Calculations on the (11$\bar{2}$0) surface of lithium niobite (LiNbO$_2$) (5.8-Å-thick slab) with r²SCAN yield an E$_{vac}$ − E$_{VBM}$ of 2.74 eV.

Calculations on the (100) surface of Sr4CuCoN4 [C2/m] (18.6 Å film) with PBE yield an electron affinity of 1.21 eV.

With rev-vdW-DF2, we obtain for ε-GaTe a calculated band-gap energy of 0.33 eV. In the lab, GaTe (C2/m) shows a band gap of 1.66 eV (298 K).

With r²SCAN, we obtain for SnSiGe$_2$ [No. 115] a Hill-averaged shear modulus G$_H$ of 46.95 GPa, a modulus of elasticity (Hill average) of 114.2 GPa, an enthalpy of mixing ΔH$_{mix}$ from the F$\bar{4}$3m end members SiGe and SnGe of 49.48 meV atom⁻¹, a Poisson's ratio ν$_H$ in the Hill approximation of 0.216, a longitudinal sound speed in the polycrystalline material of 5.148 km/s and a transverse sound velocity v$_t$ of the polycrystalline aggregate of 3.097 km/s.

Calculations on the (0001) surface of 4H-Ge (6.6 Å thick hydrogen-passivated film) with PBEsol yield a slab thickness between the outermost non-H nuclei of 3.993 Å and a smallest separation between two non-hydrogen atoms of 2.435 Å.

Calculations on Zr$_2$S$_3$Se [No. 156] with LDA (remark: doubtful) yield a DOS within ~0.4 eV of E$_F$ of 0.309 states/eV per atom.

Calculations on a P atom occupying an O lattice site (P$_\text{O}$) (site 3 of 3) in TiSi$_2$O$_6$ [No. 5] (1 in every 24 substituted) with SevenNet-0+D3(BJ) (machine-learned potential) yield a substitution energy of 5.72 eV.

With PBEsol, we obtain for the (100) surface of AuIn$_2$ [No. 129] (8.9-Å-thick slab) (remark: doubtful: it includes the strain energy of another functional's geometry) a surface energy σ of 0.73 J/m^2.